Calculated properties

Hf₄VN₄ (I4/m, No. 87) / r2SCAN meta-GGA / D(E_F) with spin-orbit interaction 0.29 per eV per atom / SOC-corrected cohesive energy 6.94 eV atom⁻¹
Rb₃Cu₂AuCl₈ (P3̄m1, No. 164) / r2SCAN+rVV10 / D(E_F) with spin-orbit interaction 0.31 per eV per atom
Sc4PtSnO (Cmcm) / r2SCAN meta-GGA / D(E_F) with spin-orbit interaction 0.46 per eV per atom
Yb2Fe3Si5 (P4/mnc) / r2SCAN meta-GGA / D(E_F) with spin-orbit interaction 1.07 per eV per atom
MnCoSb₂ (Pmma, No. 51) / r2SCAN meta-GGA / D(E_F) with spin-orbit interaction 0.49 per eV per atom
PuIr₂ (Fd3̄m, No. 227) / r2SCAN meta-GGA / D(E_F) with spin-orbit interaction 1.29 per eV per atom
ZrTa₂Rh (P4mm, No. 99) / r2SCAN meta-GGA / D(E_F) with spin-orbit interaction 0.56 per eV per atom / SOC-corrected cohesive energy 6.80 eV atom⁻¹
Ba₂IrNSe (P4/mmm, No. 123) / r2SCAN+rVV10 / D(E_F) with spin-orbit interaction 0.16 per eV per atom
TiTa5C4 (C2/m) / r2SCAN meta-GGA / D(E_F) with spin-orbit interaction 0.30 per eV per atom / SOC-corrected cohesive energy 7.98 eV atom⁻¹
Sr₃Sn₂Bi₄ (C2/c, No. 15) / r2SCAN+rVV10 / D(E_F) with spin-orbit interaction 0.09 per eV per atom
La2ScPt3Al4 (P-4m2) / r2SCAN meta-GGA / D(E_F) with spin-orbit interaction 0.66 per eV per atom / SOC-corrected cohesive energy 5.15 eV atom⁻¹
Cs₂TlCu₂Cl₇ (I4/mmm, No. 139) / r2SCAN+rVV10 / D(E_F) with spin-orbit interaction 0.20 per eV per atom